[DFT (PBEsol)] AlHfZn in I4mm, tetragonal: bulk modulus = 110 GPa
[B3LYP] Ga4AsPSb2 in I-4, +1.5% uniaxial strain along [100]: lowest optical phonon at the zone centre (negative if imaginary) = 75.11 cm⁻¹
[WC] SrPbSO₆ in P312, trigonal: volume = 14 Å³ per atom
[DFT (PBEsol)] Ba₂TiSnS₆ in R-3, rhombohedral: mean electron mass = 1.89 electron masses